First-principles data

Crystal, Symmetry, System, Method, Remark, Result
gaseous MoMeCl3⁺, -, "doublet, cation of: trichloro(methyl)molybdenum", ωB97X-D3(BJ), -, largest chlorine–molybdenum–chlorine bond angle 117 °
"dehydrated a-SiO2 (strained, exposed Si sites, 1.4 free OH nm⁻²)", -, "C atom (in C4H10N; bonded to 3 H and C; one of 2 alike) of reacted SiH2(NEt2)2 (split into C4H12NSi (on O) and C4H10N (on Si)), coverage 0.69 per nm²", HSE06 ΔSCF on r²SCAN+rVV10 geometries, "its lab check passed, but had no case like this; one small patch, and a learned potential made the glass; the surface is metastable, as it has a lower form; other products may be lower", "EB(C 1s) (adsorbate-free surface E_vac = 0, calibrated to one experimental line) 290.25 eV"
amorphous InGaZnO4 quenched at 3 K/ps, -, "O atom (bonded to 2 Ga and 1 Zn; 2.76 Å from the defect) at an O vacancy (charge 0; the missing O was bonded to 1 Ga and 3 Zn; nearest metals Ga at 1.6 Å, Zn at 1.8 Å, Zn at 1.8 Å, Zn at 3.1 Å and Ga at 3.4 Å)", LAK on r²SCAN geometries, such values missed their lab check; a learned potential made the glass, ¹⁷O C_Q 4.70 MHz
Cl adatom on Si-terminated Mo5Si3(110), -, -, detailed balance with unit sticking on optB88-vdW//rev-vdW-DF2, the same calculation in rev-vdW-DF2 missed its lab check on binding energies, log10 of the thermal desorption rate constant k_des in s⁻¹ at 200 °C -26.3; log10 of the thermal desorption rate constant k_des in s⁻¹ at 300 °C -19.2; log10 of the thermal desorption rate constant k_des in s⁻¹ at 400 °C -14.2
"CH3 on F-terminated monoclinic HfO2(-111), 18.3 F per nm²", -, "coverage 0.76 per nm², intact", r²SCAN+rVV10, "the surface is metastable, as it has a lower form", net QTAIM charge of the adsorbate 0.07 e; ΔE_vac on adsorption -0.24 eV; absolute Hirshfeld spin moment of the adsorbate 0.87 μ_B
ordered Hf0.5Zr0.5O2, #7, "Ti replacing Hf (Ti_Hf), polar orthorhombic phase, Hf and Zr in alternate (001) planes, charge +1, spin 1/2, about C1 symmetry, nucleus: Zr with 7 O at 2.03 to 2.29 Å, 2.29 Å from the atom with the most spin", r²SCAN on HSE06 geometries, "a lower, rearranged state exists", net unpaired spin inside the atomic Voronoi polyhedron -0.005 electrons
one Ca atom on free-standing monolayer 1H-WS2 with one S vacancy in the upper face, -, -, RPBE on r²SCAN+rVV10 geometries, the same calculation in r2SCAN+rVV10 missed its lab check, "E_bind at the most favourable binding site, free-atom reference, positive when bound 2.53 eV; saddle-point energy for permeation relative to the free atom 6.30 eV; energy relative to an adatom on the pristine sheet at its deepest site -2.28 eV; relative energy of the pass-through transition state (zero: adatom on pristine sheet) 6.55 eV"
Rh, #225, nitrogen interstitial at a coherent twin boundary (CTB) lying on (111), PBEsol on r²SCAN geometries, not checked against measurements, "segregation energy for the most stable site in the planar fault, with negative values meaning binding 0.064 eV; segregation energy at the lowest-energy site near the fault (negative = bound) 0.012 eV"
otherwise H-passivated Si(001)-2×1 surface, -, "reaction GeCl4(g) → GeCl3* + Cl* (dissociative adsorption; GeCl3 goes to the Si atom and Cl to the Ge atom) at neighbouring atoms of two dimers in one row (bare Si and bare Ge), 2.36 nm² cell", transition-state theory on HSE06-D3(BJ)//r²SCAN+rVV10, r2SCAN+rVV10 missed its lab check on barriers; a lower path may exist, "common logarithm of the barrier-crossing frequency per free site, in s⁻¹, from the gas at 1 Torr and 400 °C 3.6; common logarithm of the barrier-crossing frequency per free site, in s⁻¹, from the gas at 1 Torr and 600 °C 3.3; common logarithm of the barrier-crossing frequency per free site, in s⁻¹, from the gas at 1 Torr and 800 °C 3.1; common logarithm of the barrier-crossing frequency per free site, in s⁻¹, from the gas at 1 Torr and 1000 °C 3.0; lg(k/s⁻¹), adsorbed state → TS, at 400 °C 10.8; lg(k/s⁻¹), adsorbed state → TS, at 600 °C 11.2"
wurtzite OZn, #186, Cu replacing Zn (Cu_Zn), DD-RSH-CAM, this method missed its lab check, most positive stable charge 1 e; lowest stable charge state 0.00 e
the gas-phase dissociation NI2⁺ → NI⁺ + I, -, -, ωB97M-V//ωB97X-D3(BJ), not checked against measurements; a ground state's spin is unsure; spin-contaminated, dissociation energy at 0 K 2.07 eV
Ga (single atom) / free-standing pristine 1L 1H-WS2, -, -, RPBE on r²SCAN+rVV10 geometries, not checked against measurements, through-sheet diffusion barrier from where the atom lands 6.06 eV
conversion of adsorbed CH3OH and adsorbed iodine into adsorbed CH3O and adsorbed HI on Mo(321), -, -, optB88-vdW//rev-vdW-DF2, the same calculation in rev-vdW-DF2 missed its lab check, activation energy relative to the separately adsorbed reactants 0.86 eV
gaseous WH3, -, name: tungsten trihydride, B2GP-PLYP-D3(BJ)//ωB97X-D3(BJ), not checked against measurements; a ground state's spin is unsure, adiabatic ionization potential with rearrangement of the cation 8.55 eV
atomic Ni adsorbed on Ni-terminated δ-Ni2Si(100) (axes b < a < c), -, -, rev-vdW-DF2, this method missed its lab check, ΔEf (reference: Ni(s)) 0.06 eV
the gas-phase reaction CH3CN → CH2CN + H, -, -, RPBE//PBE0-D3(BJ), -, ΔH_rxn at 298 K 370.0 kJ mol⁻¹
α-GaN, -, "In replacing Ga complexed with the H interstitial (In_Ga–H_i), charge -1, Cs symmetry, local vibrational mode: the highest of 3, mainly a stretch of In-H", RPBE at r²SCAN's lattice, -, "ω_harm (72-site cell, 1 k-point) 1475 cm-1"
"β-Si3N4(0001) with 6.0 OH and 6.0 NH per nm², in which Cl has replaced 4.0 OH per nm²", -, 1.50 nm² cell, HSE06//r²SCAN+rVV10, the starting surface has a lower form, valence band maximum of the slab's upper half relative to vacuum -7.11 eV; conduction band edge of the slab's upper half on the absolute (vacuum) scale -1.05 eV
(11-20) slab in vacuum with 10 cation layers cleaved from bulk wurtzite AlN (space group P6_3mc), -, with 3 HF taken up on each face per 27 Å² cell, r²SCAN+rVV10, the same calculation in HSE06 missed its lab check; sensitive to the arrangement of H; the k-mesh can miss a band edge, ionisation energy from the bulk band edge (mean of both faces) 7.13 eV
gaseous ZnCl2(NCMe), -, name: (acetonitrile)dichlorozinc, ωB97M-V//ωB97X-D3(BJ), not checked against measurements, first vertical ionization energy 10.39 eV; adiabatic ionization energy 9.58 eV; AEA (anion consists of loosely bound fragments) 1.00 eV; E(neutral) − E(anion) at the optimised anion geometry (weakly bound fragments) 2.84 eV
the first transition state in the aqueous cleavage of the Si-O bond of SiF3-OSi(OH)3 (a cluster model of SiO2) by HF with acetic acid, -, "3 further explicit waters, etchant at 1 mol/L, its parts already together, associative path; at this point: Si-F forms and H transfer", B3LYP-D4/C-PCM, -, distance between the central Si and the leaving O 1.589 angstrom; imag. freq. (abs. value) 194 cm-1; incipient Si–F bond length 2.325 angstrom; angle between the forming bond and the leaving-group bond 83 °
amorphous Al2O3 with 7.2×10¹⁴ OH/cm², -, "reaction O-H* + MoO2Cl2 → O-MoO2Cl* + HCl at a full inhibitor layer of pyridine (bound by pyridine → pyridine*; 0.9 per nm²), 1.11 nm² cell", HSE06-D3(BJ)//r²SCAN+rVV10, not checked against measurements; one patch of a glass that a learned potential made; the slab has a lower form, saddle-point energy relative to the isolated reactants -1.06 eV; reaction barrier from the adsorbed state 0.85 eV; reaction energy between isolated reactants and isolated products -1.24 eV
unimolecular decomposition of ZrH2F(g) to ZrH2(g) and F(g), -, -, CCSD(T)//ωB97X-D3(BJ), not checked against measurements, bond cleavage energy at 0 K 7.01 eV
amorphous Ga-Zn oxide (Ga:Zn = 1:2), -, "O atom (bonded to 3 Ga at 1.84 to 2.00 Å), defect-free, quenched sample 1", r²SCAN with semicore states, such values missed their lab check; a learned potential made the glass, ¹⁷O C_Q 4.79 MHz
amorphous TiO2 with 4.1×10¹⁴ OH/cm², -, "reaction O-H* + MoCl5 → O-MoCl4* + HCl at a full inhibitor layer of aniline (bound by aniline + OH* → C6H6N* + H2O; 2.7 per nm²), 1.46 nm² cell, gas at 10 Pa", transition-state theory on HSE06-D3(BJ)//r²SCAN+rVV10, "not checked against measurements; from a constrained structure, not a true saddle; its electronic state is in doubt; one patch of a glass that a learned potential made; the products lie above the transition state; with estimated vibrations", "log₁₀ of the net reaction rate per surface site (s⁻¹) at 250 °C, side reactions ignored 3.9; log₁₀ of the net reaction rate per surface site (s⁻¹) at 400 °C, side reactions ignored 3.6; log₁₀ of the net reaction rate per surface site (s⁻¹) at 550 °C, side reactions ignored 2.8"
Si–C bond cleavage by HF in the low-k organosilicate cluster model SiF3-CH3 in aqueous solution, -, "6 further explicit waters, etchant at 1 mol/L, associative path", PBE0-D3(BJ)/SMD//B3LYP-D4, this method missed its lab check; the change with temperature is unreliable, log10 of the reaction rate per bond in 1/s from the Eyring equation at 80 °C with 1 M etchant -11.2
Ru(0001) with a quarter monolayer of atomic oxygen adsorbed at hcp hollows in a (2×2) arrangement, -, "surface Ru atom (bonded to O and 9 Ru, and to N of the adsorbate; 0.9 Å below the adsorbate-free surface's top heavy atom) beside intact adsorbed ZrCp(NMe2)3, coverage 0.99 per nm²", PBEsol ΔSCF on r²SCAN+rVV10 geometries, "its lab check passed, but had no case like this", "Ru 3d5/2 binding energy (referenced to the Fermi level, calibrated to one measured line) 280.14 eV; Ru 3d5/2 CLS relative to the substrate component 0.15 eV"
Al(C2H5)(acac)* decomposition to Al(C2H5)* and acac* over Al/Ir-terminated IrAl(110), -, acac: acetylacetonate, rev-vdW-DF2, this method puts whole depositions too far uphill, ΔE of reaction with adsorbates at infinite separation 0.88 eV
GeSi3, P-4m2, "interstitial Cu, an ordered alloy", r²SCAN with HSE06 band edges, a lower state may be missing; this method missed its lab check, most positive stable charge 1 e; lowest stable charge state 0.00 e
bare W(110), -, "reaction nPrCOOH → C4H7O* + O* + H* (in which further bonds part too; nPrCOOH = butanoic acid), 1.13 nm² cell, gas at 10 Pa", transition-state theory on optB88-vdW//r²SCAN+rVV10, r2SCAN+rVV10 missed its lab check on sticking probabilities; other bonds change too; with estimated vibrations, "log10 kr (reverse reaction, kr in s⁻¹) at 250 °C -17.8"
gas-phase dissociative ionization e⁻ + TeMe(NCO) → TeMe⁺ + NCO + 2 e⁻, -, -, B2GP-PLYP-D3(BJ)//ωB97X-D3(BJ), not checked against measurements, 0 K thermochemical threshold energy 10.95 eV
"dissociative attachment (e + AsBr → As + Br⁻, gas phase)", -, -, B2GP-PLYP-D3(BJ)//ωB97X-D3(BJ), not checked against measurements, 0 K thermochemical threshold energy -0.64 eV